DFT results

Within PBEsol interface line-up with HSE06 oxide band edges, NbC-gated HfO2/SiO2 (t_HfO2 = 2.15 nm, t_SiO2 = 0.4 nm, Al ×1 and Zr ×2 in cap plane, VO ×3 in O plane, vacancy ×4 in contact plane, N ×2 in 2nd plane) is found to have a WF_eff of 4.82 eV. the HfN/HfO2 (2.83 nm)/SiO2 (0.5 nm) gate stack with 1 Al in the cap plane and 2 C plus 1 N in the oxygen plane was studied in PBEsol interface line-up with HSE06 oxide band edges, where its WF_eff equals 4.61 eV. Within PBEsol interface line-up with HSE06 oxide band edges, TiN on 2.8 nm HfO2 and 0.7 nm SiO2, oxygen plane with 3 vacant, contact plane with 4 vacant, second plane with 4 C is found to have a WF_eff of 4.84 eV. Within PBEsol interface line-up with HSE06 oxide band edges, the MoC gate electrode on 2.9-nm-thick HfO2 and 0.4-nm-thick SiO2 with a capping plane containing 1 Al and a contact plane containing 2 Ir is found to have a WF_eff of 4.41 eV. the high-k/metal gate stack of TiC over 1.8 nm HfO2 over 0.77 nm SiO2 with 1 N incorporated in the oxygen plane and 4 Hf in the contact plane was studied in PBEsol interface lineup with HSE06 oxide band edges, where its WF_eff equals 3.83 eV. Within PBEsol interface line-up with HSE06 oxide band edges, the high-k/metal gate stack of TaC over 2.3 nm HfO2 over 0.5 nm SiO2 with 3 N incorporated in the oxygen plane and 3 Ru in the contact plane is found to have a WF_eff of 4.48 eV.